DFT results

Formula	Space group	System	Functional	Theoretical bandgap [eV]	expt.
Cd2BaC3N6	C2/m	-	DFT-HSE06	3.74	-
scheelite-type BaMoO4	I41/a	+0.75% biaxial strain in the (001) plane	AM05	4.09	unstrained BaMoO4 (scheelite, I41/a): optical gap = 4.5 eV (powder, ball-milled 5 h at 500 rpm, crystallite size 24 nm, UV-Vis absorption)
SeOF2	Pca21	-	GLLB-SC	6.60	-
CuNa2RbO2	Pnnm	-	DFT-r2SCAN	2.05	-